The band of the Si-O stretch of O bonded to Al and Si (mixed with the Al-O stretch of O bonded to Al and Si; one mode per cell) at the reacting site before the step Al-O-H* + Hf(NMe2)4 → Al-O-Hf(NMe2)3* + HNMe2 (earlier: AlMe3 monomer binds at O-H and loses Me as CH4, then H2O replaces the grafted group's Me with OH, releasing CH4 (twice)) on α-cristobalite SiO2(101) with 4.9 single silanols per nm² (1.6 nm² cell) was studied in r²SCAN+rVV10 (remark: not checked against measurements), where its infrared intensity (per cell, field normal to the surface) equals 58 km/mol.